DFT results

one additional C atom incorporated in an amorphous W₆₄B₂₀N₁₆ matrix, mean over sampled cells, zero-point vibrations neglected / RPBE on rescaled r2SCAN geometries (remark: not checked against measurements; a cell of the glass isn't fully settled; the settled glass's own saddles weren't calculated, which makes the barrier unsure; an unconverged hop may be higher; for H in metallic glasses such barriers are mostly above the measured ones; a learned potential made the glass) / permeation activation energy per atom relative to diamond 2.21 eV
one additional O atom incorporated in an amorphous VN matrix, begun with parallel moments, mean over cells, without zero-point energy / r2SCAN on rescaled PBEsol geometries (remark: not checked against measurements; this functional tends to overestimate metals' moments; leaves out a cell with no converged saddle; for H in metallic glasses such barriers are mostly above the measured ones; a learned potential made the glass) / E_a per atom for permeation from triplet O₂(g) -0.74 eV
one additional O atom incorporated in an amorphous W₅₀Si₂₀N₃₀ matrix, mean over sampled cells, zero-point vibrations neglected / PBEsol on rescaled r2SCAN geometries (remark: not checked against measurements; an unconverged hop may be higher; for H in metallic glasses such barriers are mostly above the measured ones; a learned potential made the glass) / E_a per atom for permeation from triplet O₂(g) -0.63 eV / diffusion energy barrier 2.56 eV
an extra H atom in amorphous Ta50Si20N30, mean over cells, without zero-point energy / PBEsol on rescaled r2SCAN geometries (remark: not checked against measurements; for H in metallic glasses such barriers are mostly above the measured ones; a learned potential made the glass) / permeation activation energy E_P per atom with respect to H₂ gas 0.70 eV / diffusion energy barrier 1.03 eV